Calculated properties

- Nb5S2(110) surface (I4/mmm), 4.7 Å thin film: BLYP electron work function 3.4 eV
- WCr5(100) surface (C2/m), 8.6 Å thin film: AM05 electron work function 3.9 eV
- Nb2O2F3 (C2/c), (001) surface, 8.1 Å film: r2SCAN meta-GGA electron work function 3.8 eV
- Ba3Mg2Zn(101) surface (P4/mmm), 11.7 Å thin film: HSEsol electron work function 2.6 eV
- HfB (Cmcm), (001) surface, 6.4 Å film: HSE06 hybrid DFT electron work function 3.2 eV
- TaWN(100) surface (P4/nmm), 4.6 Å thin film: r2SCAN meta-GGA electron work function 4.2 eV
- MgSn2(110) surface (C2/m), 6.1 Å thin film: DFT-LDA electron work function 4.1 eV
- Ru2Co5(0001) surface (R-3m), 14.2 Å thin film: r2SCAN meta-GGA electron work function 5.3 eV
- YZrBi(100) surface (I4/mmm), 4.3 Å thin film: HSE03+SOC electron work function 3.5 eV
- Fe(0001) surface (R-3m), 3.9 Å thin film: HSE06 hybrid DFT electron work function 5.2 eV [experimental value: Fe (Im-3m): work function 4.67 eV]
- FeCo4, (0001)-oriented film, approx. thickness: 8 Å, orientation: {111} (parent cubic basis), substitution: Mn for outermost Co: vdW-DF2 electron work function 4.1 eV
- PdAg3 (P63/mmc), (10-11) surface, 10.1 Å film: r2SCAN meta-GGA electron work function 4.4 eV
- Mg2RhAu(110) surface (Fm-3m), 8.9 Å thin film: DFT-LDA electron work function 4.1 eV
- ScNiC2, (100) film, about 8 Å thick, with Cu for the outermost Ni: r2SCAN meta-GGA (remark: doubtful) electron work function 4.1 eV
- Ni2Cu(001) surface (I41/amd), 5.2 Å thin film: DFT (PBEsol) electron work function 5.0 eV
- Sr4IrAu(101) surface (P4/mmm), 8.5 Å thin film: r2SCAN meta-GGA electron work function 2.5 eV
- AuSn4Sb(110) surface (C2/c), 11.4 Å thin film: r2SCAN meta-GGA electron work function 4.1 eV
- Fe4Pt3Pd2 (C2/m), (100) surface, 8.0 Å film: DFT (PBEsol) electron work function 4.7 eV
- Ag8In3(110) surface (C2/m), 7.4 Å thin film: HSE06 hybrid DFT electron work function 4.3 eV
- LuCuAl(10-10) surface (P-62m), 6.0 Å thin film: BEEF-vdW electron work function 3.5 eV
- Ti3IrRh2(101) surface (P4/mmm), 8.4 Å thin film: r²SCAN+D3(BJ) electron work function 3.6 eV
- WCu4Al3(110) surface (P4/mmm), 3.9 Å thin film: DFT (PBEsol) electron work function 4.5 eV
- TiTe4(110) surface (P4/mcc), 13.7 Å thin film: WC electron work function 4.3 eV
- Au3Ag8(100) surface (C2/m), 8.7 Å thin film: r²SCAN+SOC electron work function 4.2 eV